Calculations on the gas-phase dissociative ionization e⁻ + MoCl(NMe2) → Mo(NMe2)⁺ + Cl + 2 e⁻ with B2GP-PLYP-D3(BJ)//ωB97X-D3(BJ) (remark: not checked against measurements) yield a thermodynamic energy threshold E_thr at 0 K of 10.80 eV.

With DFT (PBEsol), we obtain for the band of the bend of SiH bonded to three Si (2 modes per cell) at the reacting site before the step H* + H* → H2(g) (at neighbouring atoms of two dimers in one row (Si-H and Ge-H)) on otherwise bare Si(001)-2×1 (cell area 2.4 nm²) (remark: not checked against measurements) an integrated IR absorption intensity per cell, polarised along the surface normal of 0.0 km/mol.

With r²SCAN-D4//ωB97X-D3(BJ), we obtain for the gas-phase ion-pair formation e⁻ + Nb(NtBu)(OH) → Nb(NtBu)⁺ + OH⁻ + e⁻ (remark: not checked against measurements; a ground state's spin is unsure) a thermodynamic energy threshold E_thr at 0 K of 9.60 eV.

Calculations on the second transition state in the aqueous cleavage of the Si-C bond of Si(OH)3-CH2NH2 (a cluster model of a low-k film, as made or after a plasma) by HF2⁻ (3 further explicit waters, etchant at 1 mol/L, associative path; at this point: Si-C breaks and H transfer) with B3LYP-D4/C-PCM yield a d(Si–C) for the bond to the leaving group of 2.754 Å and an absolute value of the imaginary frequency of 332 cm⁻¹.

With HSE06 on r²SCAN geometries, we obtain for a Zn atom (neighbours O at 1.87, 1.93 and 1.99 Å; nearest metal Ga at 3.06 Å; 2.1 Å from the defect) at an O vacancy holding one H (charge 0; as H on metal; the missing O was bonded to 2 Ga and 1 Zn; nearest metals Zn at 2.1 Å, In at 2.1 Å, In at 2.5 Å, Ga at 3.2 Å and Ga at 3.6 Å) in amorphous In-Ga-Zn oxide (In:Ga:Zn = 2:3:1) (remark: a learned potential made the glass; this form is never the stable one in HSE06) an integrated s spin density within the atom's PAW sphere of 0.006 electrons, a spin-up minus spin-down p occupancy of the atom's PAW sphere of 0.012 electrons and a l = 2 spin population in the atom's PAW augmentation sphere of 0.010 electrons.

With a mean-field microkinetic model on rev-vdW-DF2 (worse than guessing on published processes), we obtain for thermal ALD of RuSi on Ru/Si-terminated CsCl-type RuSi(110) from Ru(chd)(CO)3, then SiCl4, then H2 (doses: 10 Pa for 2 s then 100 Pa for 10 s then 100 Pa for 10 s, with 5 s purges, chd: 1,3-cyclohexadiene) (remark: this model missed its lab check; growth from the precursor alone may be false; the model has no sink for the precursor's carbon, so any that stays limits growth; some by-products' volatility is assumed; self-limited growth) a net Ru GPC at 400 °C of 1.1 atoms/nm² and a net Si GPC at 400 °C of 1.1 atoms/nm².

Calculations on the reaction NH2* + O* → NH* + OH* on the Pt(111) surface with RPBE//rev-vdW-DF2 (remark: not checked against measurements) yield a reaction energy for separately adsorbed reactants and products of -0.08 eV.

Calculations on a Ga atom (bonded to 4 O; 2.92 Å from the defect) at an O vacancy holding one H (charge +1; as H on metal; the missing O was bonded to 2 In and 1 Ga; nearest metals In at 2.0 Å, In at 2.2 Å, Ga at 2.9 Å, Ga at 3.1 Å and Zn at 3.2 Å) in amorphous InGaZnO4 of low density (5.53 g/cm³) with LAK on r²SCAN geometries (remark: such values missed their lab check; a learned potential made the glass; the sign means little, as η is near 1) yield a nuclear quadrupole coupling constant C_Q of ⁷¹Ga of -12.9 MHz.

Calculations on a substrate-free ultrathin film of anatase-type TiO2 (parent space group I41/amd, (001) orientation, 6 cation layers) ((2×2) cell, 3 NH3(ads)/57 Å² on each side) with r²SCAN+rVV10 (remark: not checked against measurements; sensitive to the arrangement of H) yield an absolute vacuum-level difference between the two surfaces of 0.57 eV and an IP − IP_bare (each from the bulk valence band edge and averaged over both faces) of -1.92 eV.

Calculations on a surface Si atom (bonded to 3 N, and to O of the adsorbate; 1.4 Å below the adsorbate-free surface's top heavy atom) beside reacted HCHO (turned into CH4NO (with NH2 from the slab, on Si)) on β-Si3N4(0001) termination carrying 6.0 NH2 + 6.0 NH per nm² (at a coverage of 0.67/nm²) with r²SCAN ΔSCF on r²SCAN+rVV10 geometries (remark: its lab check passed, but had no case like this; other products may be lower) yield a Si 2p3/2 BE (vs. E_vac of the adsorbate-free surface, one-point calibration to experiment) of 105.01 eV, a ΔE_B(Si 2p3/2) relative to the substrate line of 0.34 eV, a ΔBE_initial(Si 2p3/2) vs. substrate peak of 0.10 eV and a Si 2p3/2 final-state shift vs. the substrate line of 0.24 eV.

Calculations on a Si atom (bonded to 4 F, and to O of the surface) of intact adsorbed SiF4 on Mo(110)-(2×1)-O (θ = 1/2, 3-fold hollow sites) (at a coverage of 0.89/nm²) with PBEsol ΔSCF on r²SCAN+rVV10 geometries (remark: its lab check passed, but had no case like this; partly dissociated, with a bond stretched by over 18%; at best metastable, as a reacted form is lower) yield a Si 2p3/2 binding energy (referenced to the Fermi level, calibrated to one measured line) of 103.11 eV.

With PBEsol + Landauer transport, we obtain for Sc at the Σ5 [001] symmetric tilt grain boundary with (210) boundary plane in fcc Cu (substitutional (Cu replaced), solute loading 1.17 atoms per nm²) (remark: the same calculation in r2SCAN missed its lab check on pure metals' clean boundaries; the solute changed the boundary's structure; may not be converged) an excess specific resistance relative to the clean boundary of 0.086 fΩ m², an AR of 0.225 fΩ m², a mean electron reflection probability of 20.7 % and a G/A (Landauer) of 0.9196 ×10¹⁵ S/m².